Calculated properties

compound; symmetry; functional; result
gallium chromium selenide GaCrSe3; #62; r²SCAN+rVV10; "largest atomic moment 2.91 μB; magnetisation 0.00 T; lead of parallel spins over the best other order -3 meV per magnetic atom"
lanthanum titanium selenide LaTi4Se8; #166; r2SCAN; "share of the positive part of the expansion at 300 K that modes with a negative Grüneisen parameter cancel, by r2SCAN 0.00 %; mean linear thermal expansion at 300 K in the full quasi-harmonic approximation by r2SCAN 17.1 10⁻⁶/K"